Calculated properties

Crystal	Space group	System	Method	Result
Ti3PtSi4	Pm	+1% biaxial strain in the (001) plane	PBE	DOS within ~0.2 eV of E_F 0.641 states/eV per atom
cobalt platinum nickel silicide Co2PtNiSi4	#6	-1.2% strain applied along the [010] axis	r2SCAN	DOS within ~0.2 eV of E_F 0.242 states/eV per atom; strain energy 0.910 meV atom⁻¹; uniaxial stress σ (positive in tension) -1.359 GPa
ordered Hf0.25Zr0.75Se2	#115	-	PBE	softest optical mode frequency at q = 0 (negative if unstable) -51.54 cm^-1
Ca2PCl	#156	-	PBEsol	CBM effective mass 0.75 m_e